Within r2SCAN+rVV10, a gain peak (mostly the Ge-H stretch of GeH bonded to Ge and two Si) in the infrared difference spectrum (after less before, reacting groups only, field normal to the surface, 20 cm-1 line width) of the step SnH4(g) → SnH3* + H* (at the two atoms of one dimer (bare Ge and bare Ge)) on Si(001)-2×1 with all other surface sites capped by H (slab model with a cell area of 2.4 nm²) (remark: not checked against measurements; this method's intensities are noisy on Si and Ge, and weak ones by twofold or more; the product may have lower forms) is found to have a gain in integrated IR intensity per cell, taken as that of one line of matching height of 20 km/mol.